- Sn (Pa-3), (110) slab, 8.5 Å thick layer: BEEF-vdW (remark: doubtful: the cells may differ in a second way, such as a distortion that only some of them made, so their differences needn't come from the stated change) work function 4.27 eV [measured: Sn (I41/amd): work function = 4.5 eV]
- Rh8Ni (I4/mmm), (001) slab, 5.6 Å thick layer: PBEsol E_surf 2.73 J m⁻²
- scheelite-type KRuO4, (001) slab, 12.6 Å thick layer: r2SCAN work function 5.28 eV
- PtIn6 (P4/mmm), Pd_Pt, 1/4 substitution: HSE06 electronic density of states near the Fermi level (within about 0.4 eV) 0.422 states/eV per atom
- InGa2N2As (Imm2): vdW-DF3-opt2 heat of formation -0.14 eV per atom
- LiUFe4P4 (Cmmm): TM (remark: doubtful: the cells may be in different spin or electronic states, so their differences needn't come from the stated change) electronic density of states near the Fermi level (within about 0.4 eV) 0.745 states/eV per atom
- LaIr2Al3 (P6/mmm), Y_La, 1/6 substitution: r2SCAN-L electronic density of states near the Fermi level (within about 0.4 eV) 0.556 states/eV per atom
- Na2MnSiO4 (Pc), Va_Na[0] (site 2 of 2), supercell size: 32 atoms: r2SCAN mean radial displacement of the defect's first coordination shell (positive outward) 0.154 Å, maximum displacement of a host atom from its unrelaxed position 0.251 Å
- Mg3LaRh8 (Cm), neutral Mg-on-Rh antisite (site 2 of 4), 36-atom cell, from the pure elements: PBEsol ΔEf -0.25 eV
- KNaNbOF5 (P4/nmm), (100) slab, 8.9 Å thick layer: r2SCAN E_surf 0.30 J m⁻²
- BaPbZr2O6 (Imm2): DSH calculated energy band gap 5.48 eV
- Pb2FeTaO6 (I4/m), (100) slab, 8.4 Å thick layer: HSE06 (remark: not the ground state) calculated energy band gap 2.58 eV